First-principles data

Within r2SCAN, BBeN2Na (Pbcm, No. 57) is found to have a volume of 11 Å³/atom.